{"compound": "amorphous Si3N4 with 4.3 NH2 and 4.3 NH per nm²", "system": "reaction NH2* + MeSH → SMe* + NH3 (MeSH = methanethiol), 1.16 nm² cell", "method": "optB88-vdW//r²SCAN+rVV10", "remark": "not checked against measurements; its edge-sharing tetrahedra may be unusually reactive; one patch of a glass that a learned potential made; the slab has a lower form", "energy change of reaction from isolated reactants to adsorbed products [eV]": -0.68, "reaction energy including product desorption, relative to the separated reactants [eV]": -0.10, "energy of desorption of the volatile product [eV]": 0.58}
{"compound": "elementary step CHOH* + * → COH* + H* on Cu(111)", "method": "optB88-vdW//rev-vdW-DF2", "remark": "not checked against measurements", "reaction energy at infinite separation of the adsorbed species [eV]": 0.20}
{"compound": "reaction Mo(acac)* + H* → Mo* + Hacac* on Mo(321)", "system": "Hacac: acetylacetone (enol), acac: acetylacetonate", "method": "rev-vdW-DF2", "remark": "this method puts whole depositions too far uphill", "reaction energy at infinite separation of the adsorbed species [eV]": 1.24}
{"compound": "splitting of CH₃N(CH₃)CH₂CN(CH₃)CH₃* into CH₃N(CH₃)CCH₂* + N(CH₃)₂* on the mixed aluminum/nickel-terminated NiAl(110) surface", "method": "RPBE//rev-vdW-DF2", "remark": "not checked against measurements", "reaction energy at infinite separation of the adsorbed species [eV]": -0.14}
{"compound": "the reaction CH3C(CH)CHC(CH2)CH3* → CH3C(CH)CHC(CH)CH3* + H* on Ru(10-15)", "method": "rev-vdW-DF2", "remark": "not checked against measurements", "reaction energy at infinite separation of the adsorbed species [eV]": -0.36}
{"compound": "surface reaction CH₃NHC* → CH₃NC* + H* on the Si-terminated MnP-type RhSi(011) surface (axes b < a < c)", "method": "RPBE//rev-vdW-DF2", "remark": "not checked against measurements", "reaction energy at infinite separation of the adsorbed species [eV]": -0.04}
{"compound": "SiH₂I* dissociation to SiHI* + H* over the hexagonal MoSi₂(10-11) surface with Si termination", "method": "optB88-vdW//rev-vdW-DF2", "remark": "not checked against measurements; the surface itself rearranges", "reaction energy at infinite separation of the adsorbed species [eV]": -0.56}
{"compound": "H–O bond scission of OH* to H* + O* over the Si termination of Mo₃Si(110)", "method": "rev-vdW-DF2", "remark": "not checked against measurements", "reaction energy at infinite separation of the adsorbed species [eV]": 0.04}
{"compound": "CH₃NH₂* → CH₂NH₂* + H* on the Al-terminated Al₃Ta(110) surface", "method": "RPBE//rev-vdW-DF2", "remark": "not checked against measurements", "reaction energy at infinite separation of the adsorbed species [eV]": 0.52}
{"compound": "OH-terminated amorphous TiO₂ (4.1 OH nm⁻²)", "system": "reaction O-H* + HfCp(OMe)3 → O-Hf(OMe)3* + CpH (HfCp(OMe)3 = (cyclopentadienyl)trimethoxohafnium), A = 1.46 nm² per cell", "method": "optB88-vdW//r²SCAN+rVV10", "remark": "not checked against measurements; one patch of a glass that a learned potential made", "energy change of reaction from isolated reactants to adsorbed products [eV]": -1.89, "reaction energy including product desorption, relative to the separated reactants [eV]": -1.41, "energy of desorption of the volatile product [eV]": 0.47}
{"compound": "SiH₃F* → SiH₃* + F* on the Si-terminated NiSi₂(111) surface", "method": "rev-vdW-DF2", "remark": "not checked against measurements", "reaction energy at infinite separation of the adsorbed species [eV]": -0.82}
{"compound": "fluorinated (-111) surface of monoclinic HfO₂ with 18.3 F atoms per nm²", "system": "ligand transfer F* + SiCl4 → Cl* + SiFCl3, which hands Cl to a top Hf atom (originally bonded to 5 F and 3 O), surface area of 1.31 nm² per cell", "method": "ωB97M-V//r²SCAN+rVV10", "remark": "not checked against measurements; other bonds change too; the product has a lower form; the starting site has a lower form; the surface is metastable, as it has a lower form", "reaction energy at infinite separation of both reactants and products [eV]": 0.70, "E_des(product) [eV]": 0.96}